{"formula": "BaZrP2", "sg": "R-3m, #166", "xc": "GGA-PBEsol", "density [g/cm³]": 5.06, "energy above competing phases [meV/atom]": 75, "states at Fermi level [per eV per atom]": 0.19}
{"formula": "Na2HfTe3", "sg": "R-3, #148", "xc": "r²SCAN+rVV10", "density [g/cm³]": 5.75, "energy above competing phases [meV/atom]": -46, "cohesive energy [eV/atom]": 3.83}
{"formula": "D03 triiron silicide", "xc": "r²SCAN", "density [g/cm³]": 7.34, "energy above competing phases [meV/atom]": 15, "cohesive energy [eV/atom]": 4.87, "states at Fermi level [per eV per atom]": 0.69, "experimental value": "density = 7.191 g/cm³ (single crystal, 293 K)"}
{"formula": "NbN (niobium mononitride)", "sg": "Pm-3m, #221", "xc": "r²SCAN", "density [g/cm³]": 6.97, "energy above competing phases [meV/atom]": 604, "cohesive energy [eV/atom]": 6.34, "states at Fermi level [per eV per atom]": 0.85, "experimental value": "NbN (phase not stated): density = 8470 kg/m³, or 8.47 g/cm³, cohesive energy = 347 kcal/mol, or 7.52 eV per atom"}